Simulation summary

Mn2ZrGe4O12 (P4/nbm, No. 125) by r2SCAN+U shifted to the HSE06 gap -> long-wavelength limit of the optical refractive index n∞ 1.86, optical permittivity ε_opt 3.46, refractive index n (λ = 589 nm) 1.89, birefringence in the long-wavelength limit 0.006, double refraction for 589 nm light 0.006, Abbe number Vd 39
FeNi9In2 (P4/mmm) by r²SCAN -> product of resistivity and electron mean free path along the least favourable axis 17.1 ×10⁻¹⁶ Ω m², transport spin polarization Pt 54 %